Simulation summary

Crystal & Symmetry & Functional & Result & observed \\
\hline
Pt₂Ru₂GeSi₃ & Pm, monoclinic & PET-OMat-S (machine-learned potential) & arithmetic mean of the Voigt and Reuss shear moduli 84.56 GPa; VRH-averaged elastic modulus E 220.0 GPa; polycrystalline Poisson's ratio ν (Hill average) 0.301; aggregate compressional wave velocity V_P 5.308 km/s; speed of sound (shear waves, polycrystal) 2.833 km/s; Debye temperature from elastic constants 384.1 K & - \\
MgO & Fm-3m & PET-OMat-S (machine-learned potential) & arithmetic mean of the Voigt and Reuss shear moduli 116.6 GPa; VRH-averaged elastic modulus E 278.7 GPa; C11 271.6 GPa; C12 93.17 GPa; C44 139.4 GPa; polycrystalline Poisson's ratio ν (Hill average) 0.196 & shear modulus = 130.3 GPa (cubic), Young's modulus = 332 GPa (Kodak Irtran 5), C11 = 297.08 GPa (single crystal, 298 K), C12 = 96.5 GPa (rock salt, single crystal, 293 K), C44 = 155 GPa (cubic, single crystal, 298 K), Poisson's ratio = 0.18 (rock salt, 293 K) \\
VFeP & F-43m, cubic & AM05 & arithmetic mean of the Voigt and Reuss shear moduli 121.6 GPa; VRH-averaged elastic modulus E 311.6 GPa; C11 383.9 GPa; C12 164.2 GPa; C44 130.1 GPa & - \\
ordered Mg₀.₅Zn₀.₅O & P3m1, trigonal & LDA & arithmetic mean of the Voigt and Reuss shear moduli 40.25 GPa; VRH-averaged elastic modulus E 110.3 GPa; energy per atom referenced to the Pmc21 structure 1.58 meV/atom & - \\